{"compound": "zinc-blende GaP", "system": "(110) slab, 5.8 Å film", "measured": "electron affinity = 3.45 eV (single crystal, (110) face, cleaved surface, approximate preliminary value, photoemission)", "method": "MS2", "electron affinity (EA) [eV]": 5.1}
{"compound": "Ni2CoFe2Mn", "space_group": "P2/m", "system": "(001) slab, 6.1 Å film", "method": "DFT-LDA", "remark": "doubtful: it includes the strain energy of another functional's geometry", "surface formation energy [J/m2]": 2.4}
{"compound": "AlYGaN3", "space_group": "C2/m", "method": "GGA-PBEsol", "reciprocal of the direction-averaged inverse hole effective mass [m_0]": 0.654}
{"compound": "MgCaGe2Si2", "space_group": "R3m", "system": "(11-20) slab, 5.8 Å film", "method": "r²SCAN", "E_vac − EF [eV]": 3.8}
{"compound": "Sn4PbSe5", "space_group": "I4/mmm", "system": "(100) slab, 4.2 Å film", "method": "GGA-PBEsol", "electron affinity (EA) [eV]": 3.6}
{"compound": "ordered SnS0.5Se1.5", "space_group": "Pc", "method": "PET-OMat-S+D3(BJ) (machine-learned potential)", "bulk elastic modulus [GPa]": 38}
{"compound": "rock-salt LaO", "system": "F atom occupying an O lattice site (FO), 1 in 16", "method": "AM05", "remark": "doubtful: it includes the strain energy of another functional's geometry", "substitutional energy [eV]": 0.9}
{"compound": "NbMoS4", "space_group": "Pmmn", "method": "PBE+D3(BJ)", "ΔHf [eV per atom]": -1.1}
{"compound": "AlAuTe2", "space_group": "P3m1", "method": "DFT-LDA", "density of states within about 0.2 eV of the Fermi energy [states/eV per atom]": 0.268, "Fermi-surface average of vF [10⁵ m/s]": 3.099}
{"compound": "ordered Mg0.75Zn0.25O", "space_group": "C2/m", "system": "(010) slab, 4.5 Å film", "method": "PBEsol+D3(BJ)", "remark": "doubtful: it includes the strain energy of another functional's geometry", "surface formation energy [J/m2]": 2.9}
{"compound": "Mo4S2Se3Te3", "space_group": "Pm", "method": "DFT-LDA", "remark": "doubtful: it includes the strain energy of another functional's geometry", "ΔHf [eV per atom]": -0.5}
{"compound": "Ni9Al2Ge", "space_group": "P-3m1", "method": "GGA-PBEsol", "highest spin moment of any atom [μ_B]": 0.179}